Computed values

LDA predicts that a neutral Mg-on-Sn antisite in Mg4Ag3Sn (R-3m) (32-atom cell, from the pure elements) (remark: doubtful: it includes the strain energy of another functional's geometry) has an E_form of 0.20 eV. SevenNet-0 (machine-learned potential) gives a P substitutional on Se (5-fold site) in BaSe3 (Cmcm) (1/24 substitution) an energy of substitution of 1.51 eV. GGA-PBEsol predicts that a neutral O vacancy (site 3 of 12) in RbHSeO4 (P1) (42-atom cell) has a computed maximum gap around the Fermi energy of 2.760 eV and a computed electronic gap between occupied and empty levels of 2.760 eV. r²SCAN gives a Nb substitutional on Mo in α-MoB2 (25% Nb doping) a density of states within about 0.4 eV of the Fermi energy of 0.426 states/eV per atom. GGA-PBEsol gives Zn substituting for Cu in AgCu2Cl4 (P-42m) (1 in 8) a density of states within about 0.4 eV of the Fermi energy of 0.830 states/eV per atom, a DOS spin polarization near E_F of -18.28 %, a total spin magnetic moment of the cell of 1.938 Bohr magnetons and a largest single-site spin moment (m_max) of 0.198 Bohr magnetons. r2SCAN+SOC gives a neutral La antisite on the Ru site in La2Ru2Zn (C2/m) (30 atoms per supercell, pure elements as reference) (remark: doubtful: it includes the strain energy of another functional's geometry) an E_form of 1.13 eV. HSE06 predicts that a neutral Zn-site vacancy (site 1 of 2) in BeCd3Zn2Te6 (P1) (24-site supercell) has a computed maximum gap around the Fermi energy of 1.854 eV and a computed electronic gap between occupied and empty levels of 0.000 eV. PET-OMat-S (machine-learned potential) predicts that HfNbAg (P4/nmm) has a single-crystal elastic constant C44 of 49.81 GPa, an isotropic Poisson ratio (VRH) of 0.333, a longitudinal sound speed in the polycrystalline material of 4.123 km s⁻¹, a transverse sound velocity v_t of the polycrystalline aggregate of 2.064 km s⁻¹ and a Θ_D (elastic) of 257.7 K. SOGGA predicts that Cr substituting for Mn in TaMnB4 (P6/mmm) (1 in 8) (remark: doubtful: it includes the strain energy of another functional's geometry) has an energy of substitution of -0.17 eV. HSE06 gives the (010) surface of IrIn (C2/m) (8.9 Å film) a computed bandgap energy of 0.00 eV. r²SCAN predicts that a (1 0 0)-oriented SrRuGe3 surface (I4mm) (d_slab = 8.9 Å) has an average nearest-neighbour interatomic distance of 2.585 angstrom, a slab thickness d between the centres of the outermost atoms of 6.751 angstrom and a smallest interatomic separation of 2.399 angstrom. GGA-PBEsol predicts that a Fe substitutional on Mo in La2MoO5 (I4/m) (1/4 substitution) has a density of states within about 0.4 eV of the Fermi energy of 0.173 states/eV per atom, a DOS spin polarization near E_F of -5.69 %, a total spin magnetic moment of the cell of 1.936 Bohr magnetons and a largest single-site spin moment (m_max) of 1.126 Bohr magnetons.